DFT results

We ran r2SCAN+rVV10 on the etch step *Mg + *OH + HBr(g) → *Mg-Br + H2O(g) (HBr turning OH into H2O; once the site has reacted with 1 HBr) on bare MgO(100) slab (1.41 nm² cell) and found that its Mg-Br distance at the transition state (a bond that the reaction forms) is 2.72 Å, its O-H distance at the transition state (a bond that the reaction forms) is 1.26 Å, its scissile Br–H bond length in the transition structure is 1.68 Å, its O-Mg distance at the transition state (a bond that the reaction breaks, shortest of 5) is 2.27 Å, its O-Mg distance at the transition state (a bond that the reaction breaks, longest of 5) is 2.87 Å and its lower bound on the imaginary frequency of the transition state is 483 cm^-1.